At the r²SCAN+rVV10 with HSE06 band edges level, YSi2(10-10) [P6/mmm] deposited on TiCoSb(110) [F-43m] (remark: this method failed a lab check: a barrier's change between two metals on one substrate) shows an n-type barrier height of 0.68 eV and a p-type barrier height of 0.72 eV.

At the r²SCAN with hybrid band edges level, the GaP/a-Si0.9Hf0.1O2 interface (remark: a learned potential made the glass; this method failed its lab check) shows a barrier height for electrons going from the semiconductor to the insulator of 2.762 eV and a barrier height for holes going from the semiconductor to the insulator of 4.133 eV.

According to a dielectric-dependent hybrid+SOC, the interface of La0.5Y0.5LuO3 with Sr0.5Pb0.5ZrO3 on a (001) Ba0.5Pb0.5ZrO3 substrate (remark: this method failed a lab check: barrier for electrons) has a barrier height for electrons going from the first layer to the second layer of -1.580 eV.

At the r²SCAN+rVV10 level, a BaPdS2(110) [Cmcm]/InN(11-20) [P63mc] junction shows a work of separation of 0.88 J/m², a shortest distance across the interface of 2.63 angstrom and a dipole-induced potential shift at the interface of -1.57 eV.

According to r2SCAN, C-doped CoSi2/Si(001) interface, 7-fold model (C on Si site) (impurity sheet density 1.69×10¹⁴ cm⁻²) (remark: another sort of site lies lower; an idealized interface; this method failed its lab check) has a Schottky barrier height for electrons of 0.53 eV and a SBH for holes of 0.24 eV.

According to r²SCAN with HSE06 band edges, the N-terminated diamond(110)–PtSb interface (remark: this method failed its lab check) has an n-type barrier height of 1.80 eV and a p-type barrier height of 3.50 eV.

At the r²SCAN with HSE06 band edges level, the Ge(001)–Ni2Ge interface shows an n-type barrier height of 0.67 eV and a p-type barrier height of -0.01 eV.

At the r²SCAN+rVV10 with HSE06 band edges level, the Al(111)/1L MoSSe (S side down) junction (remark: this method failed a lab check: a barrier's change between two contacts, against spectra) shows an n-type barrier height of 0.288 eV and a p-type barrier height of 1.659 eV.